DFT results

| compound | symmetry | system | method | remark | energy of formation [eV] |
|---|---|---|---|---|---|
| Ti3Si | Pm-3n, #223 | neutral interstitial oxygen atom, supercell of 32 atoms, under silicon-rich conditions | HSE | doubtful: it includes the strain energy of another functional's geometry | -4.07 |
| MgScNi4 | F-43m, #216 | neutral antisite magnesium on the nickel sublattice, 24-site supercell, all Δμ = 0 relative to the elemental phases | r²SCAN | - | 1.15 |
| Nb2WMoSe8 | P3m1, #156 | neutral vacancy on the niobium sublattice (site 2 of 2), 36-site supercell, all Δμ = 0 relative to the elemental phases | vdW-DF-cx | doubtful: it includes the strain energy of another functional's geometry | 4.66 |
| In2Ga3Al2N7 | Cm | neutral N vacancy (next to 2 Al, 1 Ga and 1 In), 42-atom cell, from the pure elements | r²SCAN | - | 4.34 |
| CdHg2S3 | I-4m2 | neutral Cd vacancy, 30-atom cell, from the pure elements | HSE | doubtful: it includes the strain energy of another functional's geometry | 4.73 |
| CaSc2Pd2 | P4/mbm, #127 | neutral interstitial hydrogen atom, 30-site supercell, all Δμ = 0 relative to the elemental phases | mBEEF | doubtful: it includes the strain energy of another functional's geometry | -0.46 |
| SrGa2Al6 | P4/mmm, #123 | neutral vacancy on the aluminum sublattice (site 3 of 3), 36-site supercell, all Δμ = 0 relative to the elemental phases | WC | doubtful: it includes the strain energy of another functional's geometry | 0.82 |
| Na2AuCoO4 | Amm2, #38 | neutral oxygen self-interstitial, 32-site supercell, all Δμ = 0 relative to the elemental phases | GGA-PBEsol | not the ground state; doubtful | -0.33 |
| YRh4CuGa2 | P4/mmm | neutral Y vacancy, 32-atom cell, from the pure elements | r²SCAN | - | 3.84 |
| Pb7S2Se2Te3 | C2/m | neutral Pb vacancy (site 1 of 4), 42-atom cell, from the pure elements | SCAN+rVV10 | doubtful: it includes the strain energy of another functional's geometry | 2.27 |
| Hf5MoSi4 | P4/m, #83 | neutral molybdenum self-interstitial, 30-site supercell, all Δμ = 0 relative to the elemental phases | PET-MAD-S 1.6 (machine-learned potential) | - | 4.66 |
| FeNi5B6 | Amm2, #38 | neutral vacancy on the boron sublattice (site 2 of 4), 36-site supercell, all Δμ = 0 relative to the elemental phases | r²SCAN | - | 0.27 |
| Mg3Y3CuGe2 | P-62m, #189 | neutral antisite copper on the yttrium sublattice, 27-site supercell, all Δμ = 0 relative to the elemental phases | LDA | doubtful: it includes the strain energy of another functional's geometry | 3.14 |
| Ca8Y | I4/mmm, #139 | neutral antisite yttrium on the calcium sublattice (next to 10 Ca and 2 Y), supercell of 27 atoms, under calcium-rich conditions | SevenNet-l3i5 (machine-learned potential) | - | -0.13 |
| PtAl8 | I4/mmm, #139 | neutral interstitial helium atom, supercell of 27 atoms, under aluminum-rich conditions | MS1 | doubtful: it includes the strain energy of another functional's geometry | 3.84 |
| Ba2NiAuAs2 | P-6m2, #187 | neutral vacancy on the arsenic sublattice (next to 3 Ni), 24-site supercell, all Δμ = 0 relative to the elemental phases | PET-OMat-S (machine-learned potential) | - | 2.22 |
| Ru5Rh | R32, #155 | neutral interstitial carbon atom, supercell of 24 atoms, under ruthenium-rich conditions | r2SCAN+SOC | doubtful: it includes the strain energy of another functional's geometry | 1.99 |
| In2Sn3S7 | P2_1/m, #11 | neutral vacancy on the tin sublattice (site 1 of 3), 48-site supercell, all Δμ = 0 relative to the elemental phases | optB88-vdW | doubtful: it includes the strain energy of another functional's geometry | 2.25 |
| Li2PtAl | F-43m, #216 | neutral antisite lithium on the aluminum sublattice, 64-site supercell, all Δμ = 0 relative to the elemental phases | MACE-MPA-0 (machine-learned potential) | - | 0.94 |
| Ga2PAs | P1, #1 | neutral antisite arsenic on the phosphorus sublattice (site 2 of 4), 32-site supercell, all Δμ = 0 relative to the elemental phases | r2SCAN+D4 | - | 0.15 |
| GaAl3N3Sb | - | neutral vacancy on the antimony sublattice in a sheet, 32-site supercell, all Δμ = 0 relative to the elemental phases | PET-OMAD-S (machine-learned potential) | - | 0.38 |
| Ga5Al3P8 | Cm, #8 | neutral vacancy on the phosphorus sublattice (site 5 of 8), 32-site supercell, all Δμ = 0 relative to the elemental phases | HSE | doubtful: it includes the strain energy of another functional's geometry | 3.61 |
| PbCd5S2Se4 | Cm, #8 | neutral vacancy on the sulfur sublattice (3-fold site), 36-site supercell, all Δμ = 0 relative to the elemental phases | SevenNet-0+D3(BJ) (machine-learned potential) | - | 2.24 |
| Sn7Si5 | Pm | neutral Si vacancy (site 4 of 5), 24-atom cell, Si-rich | LDA | doubtful: it includes the strain energy of another functional's geometry | 1.63 |
| Ga7P3Sb4 | Cm, #8 | neutral vacancy on the phosphorus sublattice (site 3 of 3), 42-site supercell, all Δμ = 0 relative to the elemental phases | GGA-PBEsol | doubtful | 1.80 |
| Sc2IrCu | P4/mmm | neutral Cu vacancy, 32-atom cell, from the pure elements | r²SCAN | - | 0.71 |
| Hf2ZrN4 | Cmcm, #63 | neutral antisite hafnium on the zirconium sublattice, 42-site supercell, all Δμ = 0 relative to the elemental phases | r2SCAN+D3(BJ) | - | 0.03 |
| MgLa5Sc2 | I4mm, #107 | neutral antisite scandium on the magnesium sublattice, 32-site supercell, all Δμ = 0 relative to the elemental phases | MACE-MPA-0 (machine-learned potential) | doubtful: it relaxed to a cell whose proportions differ from the given one's by over 8% | 0.12 |
| ZrTa2C3 | C2/c, #15 | neutral antisite tantalum on the zirconium sublattice, 36-site supercell, all Δμ = 0 relative to the elemental phases | GGA-PBEsol | - | 0.65 |
| Ni4AuAgIn6 | P2/m, #10 | neutral vacancy on the nickel sublattice (site 2 of 4), 36-site supercell, all Δμ = 0 relative to the elemental phases | r2SCAN+rVV10 | - | 0.94 |
| Sc4BiSb2 | I-42d, #122 | neutral scandium self-interstitial, 28-site supercell, all Δμ = 0 relative to the elemental phases | LDA | doubtful: it includes the strain energy of another functional's geometry | 1.64 |
| La3YGa4 | P4/mmm, #123 | neutral interstitial carbon atom, 32-site supercell, all Δμ = 0 relative to the elemental phases | SOGGA | doubtful: it includes the strain energy of another functional's geometry | 0.31 |